Calculated properties

Calculations on Ce2NaKS4 in Imma with r2SCAN+rVV10 yield a net magnetic moment of 0.25 μB/atom.
Calculations on C16H20Gd2O20S2 in P-1 with r2SCAN+rVV10 yield a net magnetic moment of 0.12 μB/atom.
With r2SCAN+U, we obtain for EuFe2(SeO3)4 in P2/m a net magnetic moment of 0.00 μB/atom.
With r2SCAN, we obtain for Hf2FeCo in Fm-3m a net magnetic moment of 0.29 μB/atom.
With r2SCAN, we obtain for Mn(H2PO2)2 in R-3 a net magnetic moment of 0.00 μB/atom.
Calculations on Tl2Ni(H2P2O7)2·2H2O in P-1 with r2SCAN+U+rVV10 yield a net magnetic moment of 0.06 μB/atom.
Calculations on PbMn3B4O12 in R32 with r2SCAN+U yield a net magnetic moment of 0.55 μB/atom.
Calculations on U2MgCs2Te6 in C2/m with r2SCAN+rVV10 yield a net magnetic moment of 0.36 μB/atom.
Calculations on YFe4As2 in P42/mnm with r2SCAN yield a net magnetic moment of 1.51 μB/atom.
Calculations on CsVS2O8 in P-3 with r2SCAN+U yield a net magnetic moment of 0.17 μB/atom.
Calculations on Ru6Ca4O19 in I23 with r2SCAN yield a net magnetic moment of 0.00 μB/atom.
With r2SCAN, we obtain for Au8Fe in I4/mmm a net magnetic moment of 0.00 μB/atom.
Calculations on TaW2MnB4 in Pmm2 with r2SCAN yield a net magnetic moment of 0.34 μB/atom.
Calculations on SnSc6S3 in P2_1/m with r2SCAN yield a net magnetic moment of 0.00 μB/atom.
Calculations on BiFe3Y3 in P6_3/m with r2SCAN yield a net magnetic moment of 0.87 μB/atom.
Calculations on LuCaLi2F8 in I-4 with r2SCAN yield a net magnetic moment of 0.08 μB/atom.
Calculations on MnTl2CsCl5 in I4/mcm with r2SCAN+U+rVV10 yield a net magnetic moment of 0.00 μB/atom.
Calculations on Pd3FeAg3O8 in C2/m with r2SCAN+U yield a net magnetic moment of 0.00 μB/atom.
With r2SCAN+U, we obtain for CrScZnO4 in Imma a net magnetic moment of 0.00 μB/atom.
Calculations on InTiF4 in C2/c with r2SCAN+U yield a net magnetic moment of 0.17 μB/atom.
With r2SCAN, we obtain for A15 PdV3 a net magnetic moment of 0.00 μB/atom.
With r2SCAN+U, we obtain for MnBa4Sb3O12 in Im-3m a net magnetic moment of 0.00 μB/atom.
Calculations on Sr3RuN3 in P63/m with r2SCAN yield a net magnetic moment of 0.00 μB/atom.
With r2SCAN, we obtain for PtMoV2 in P4/mmm a net magnetic moment of 0.45 μB/atom.